Computed values

PtNiF2 [R-3m] / PET-OMat-S (machine-learned potential) / elastic constant C44: 2.19 GPa / Poisson's ratio (Hill average): 0.284
Pd9Au2Ag [P4/mmm], neutral missing palladium atom (v_Pd) (site 4 of 4), supercell size: 24 atoms / r²SCAN-L / density of states within about 0.4 eV of the Fermi level: 1.216 states/eV per atom
BaSrAg2Te2F2 [P4mm], substitutional chlorine on the fluorine site (Cl_F), 1-in-8 replacement / r²SCAN+D4+SOC / substitution energy: 2.6 eV
Pt4Pd3 [Immm], (100) surface, 4.1 Å film / DFT-LDA / density of states within about 0.2 eV of the Fermi level: 2.650 states/eV per atom
V5Mo4 [I4/mmm] / DFT (PBEsol) / elastic constant C33: 393.9 GPa / elastic constant C44: 45.61 GPa / Poisson's ratio (Hill average): 0.371 / longitudinal speed of sound in a polycrystal: 6.159 km/s / transverse speed of sound in a polycrystal: 2.792 km/s / elastic Debye temperature: 389.7 K
HfZr7S4 [P-3m1], middle pair / DFT (PBEsol) / density of states within about 0.4 eV of the Fermi level: 0.579 states/eV per atom / interaction energy of the pair (negative for attraction): -0.003 eV
Pd4Te [P-421c], (110) surface, 15.2 Å film / r2SCAN meta-GGA / work function: 4.7 eV
Pt6Al3In5Si [R3] / MACE-MPA-0 (machine-learned potential) / bulk modulus: 107 GPa
SrMg2InSn(100) surface [I4mm], 9.3 Å thin film / AM05 (remark: doubtful: the k-mesh, or the interpolation on it, may be too coarse) / work function: 2.9 eV
Hf2TaMoGe2 [Pmc2_1] / BEEF-vdW / energy of formation: -0.6 eV per atom
Y3Ir2NiAl3(10-10) surface [P-62m], 6.0 Å thin film / DFT (PBEsol) / surface energy: 1.7 J/m²
Pt2Co2SiGe [P4mm] / DFT (PBEsol) / bulk modulus: 228 GPa
Co2PtNi3(0001) surface [R-3m], 6.2 Å thin film / HSE06 hybrid DFT (remark: doubtful: it includes the strain energy of another functional's geometry) / surface energy: 1.1 J/m²
RuIr3 [Pm-3m], neutral Ru vacancy, 32-atom cell / r2SCAN meta-GGA / density of states within about 0.4 eV of the Fermi level: 0.849 states/eV per atom
CsRbPdSe2 [C2/m] / r2SCAN meta-GGA / volume: 31 Å³ per atom
TiSe5 [Cmcm], substitutional bismuth on the selenium site (Bi_Se) (3-fold site), 3.33% Bi doping / HSE06+D3(BJ) (remark: doubtful) / net spin moment of the cell: 0.000 μB / largest spin moment on one atom: 0.008 μB